## rearranged, initially bare β-Si$_3$N$_4$(0001) with 0.7 N/nm² each replaced by 3 Cl, 1.50 nm² cell
r2SCAN+rVV10 results
remark: a rebuilt layer, which a real surface needn't reach
average Bader charge on added Cl atoms coordinated to 1 Si: -0.78 e
mean length of the Cl-Si bonds formed by added Cl with Si coordination number 1: 2.028 Å

## initially clean (10-10) surface of AlN after 1.1 N per nm² have each been replaced by 3 Cl, 0.93 nm² cell
r2SCAN+rVV10 results
average Bader charge on added Cl atoms coordinated to 1 Al: -0.84 e
mean length of the Cl-Al bonds formed by added Cl with Al coordination number 1: 2.125 Å

## a rearranged form of amorphous HfO2 with F, after adsorbing 1.7 HF per nm², 1.20 nm² cell
r2SCAN+rVV10 results
remark: a rebuilt layer, which a real surface needn't reach; one patch of a glass that a learned potential made
average Bader charge on added H atoms coordinated to 1 O: 0.65 e
mean length of the H-O bonds formed by added H with O coordination number 1: 0.978 Å